Computed values

r2SCAN meta-GGA run on ScHf2N (space group P3m1) finished: total magnetic moment per atom = 0.0 μ_B/atom
r²SCAN+rVV10 run on Cd2Se3Zn (space group Imm2) finished: total magnetic moment per atom = 0.0 μ_B/atom
r²SCAN+rVV10 run on Cu3Be2Ga3Te8 (space group P-4) finished: total magnetic moment per atom = 0.0 μ_B/atom
r²SCAN+rVV10 run on SrHf2N3 (space group P-3m1) finished: total magnetic moment per atom = 0.0 μ_B/atom
r2SCAN meta-GGA run on Ni6TlInN2 (space group Fm-3m) finished: total magnetic moment per atom = 0.0 μ_B/atom
r2SCAN meta-GGA run on As2CoRu (space group Pmn21) (remark: the magnetic order is undecided) finished: total magnetic moment per atom = 0.0 μ_B/atom
r²SCAN+rVV10 run on CsGa(SeO4)2 (space group C2/m) finished: total magnetic moment per atom = 0.0 μ_B/atom
r2SCAN meta-GGA run on HfZrF8 (space group C2) finished: total magnetic moment per atom = 0.0 μ_B/atom
r²SCAN+rVV10 run on TaMoFeCoSi2 (space group Pmn21) finished: total magnetic moment per atom = 0.0 μ_B/atom
r2SCAN meta-GGA run on LaScSe2S (space group Pnma) finished: total magnetic moment per atom = 0.0 μ_B/atom
r²SCAN+rVV10 run on Ba2Cr4KP4 (space group I4mm) (remark: the magnetic order is undecided) finished: total magnetic moment per atom = 0.0 μ_B/atom
r2SCAN meta-GGA run on As2PaRb (space group R-3m) finished: total magnetic moment per atom = 0.0 μ_B/atom
r2SCAN meta-GGA run on OsGe2 (space group C2/m) finished: total magnetic moment per atom = 0.0 μ_B/atom
r2SCAN meta-GGA run on MnSi4Ti (space group F222) finished: total magnetic moment per atom = 0.0 μ_B/atom
r2SCAN meta-GGA run on B2HfN2O9Sn3Ti2 (space group P3) finished: total magnetic moment per atom = 0.0 μ_B/atom
r²SCAN+D4 run on Br2Ge3I4 (space group P21/c) finished: total magnetic moment per atom = 0.0 μ_B/atom
r²SCAN+rVV10 run on AsIMg4Te2 (space group I-42m) finished: total magnetic moment per atom = 0.0 μ_B/atom
r2SCAN meta-GGA run on BaC3Sc2Zr2 (space group P21/m) finished: total magnetic moment per atom = 0.0 μ_B/atom
r2SCAN meta-GGA run on K2MgSn (space group P63/m) (remark: the magnetic order is undecided) finished: total magnetic moment per atom = 0.0 μ_B/atom
r2SCAN meta-GGA run on C6MgTa3Zr2 (space group P-3m1) finished: total magnetic moment per atom = 0.0 μ_B/atom
r²SCAN+D4 run on HMoN3Si (space group R3m) finished: total magnetic moment per atom = 0.0 μ_B/atom
r2SCAN meta-GGA run on Ag3Cl8KZn2 (space group P21/m) finished: total magnetic moment per atom = 0.0 μ_B/atom
r2SCAN meta-GGA run on shandite-type Ni3Sn2S2 (space group R-3m) finished: total magnetic moment per atom = 0.0 μ_B/atom
r²SCAN+rVV10 run on AlCl6Ir (space group C2/c) finished: total magnetic moment per atom = 0.0 μ_B/atom
r2SCAN meta-GGA run on Ba3NaNbO6 (space group R-3c) finished: total magnetic moment per atom = 0.0 μ_B/atom
r2SCAN meta-GGA run on Mg2IrCu3 (space group R-3m) finished: total magnetic moment per atom = 0.0 μ_B/atom
r²SCAN+rVV10 run on antiperovskite Ca3OSn finished: total magnetic moment per atom = 0.0 μ_B/atom
DFT-LDA run on In3Ir2La3Ru (space group P-62m) finished: total magnetic moment per atom = 0.0 μ_B/atom
DFT (PBEsol) run on Ca3OZn (space group Pm-3m) finished: total magnetic moment per atom = 0.0 μ_B/atom
r²SCAN+U run on CoLa8Ni3O16 (space group P2/m) (remark: the magnetic order is undecided) finished: total magnetic moment per atom = 0.0 μ_B/atom
r2SCAN meta-GGA run on Ca2N3Ta (space group Cmc21) finished: total magnetic moment per atom = 0.0 μ_B/atom
r²SCAN+U+rVV10 run on NiO7TcV (space group P-3) finished: total magnetic moment per atom = 0.0 μ_B/atom